We ran r²SCAN molecular dynamics on the recoil ejection of Cl from the surface of initially bare amorphous InGaZnO4 surface modified by 3.4 added HCl per nm² (Cl atom 0.01 Å below the topmost atom, with 1 Cl-In bond to the surface, recoil along the outward surface normal, 1.16 nm² cell, 0 K) (remark: not checked against measurements; the fragment may still share charge with the slab where its flight was stopped; a learned potential made the glass) and found that its estimated kinetic energy remaining in the outward motion of Cl once free of the surface, given a recoil of 4.921 eV is 0.26 eV.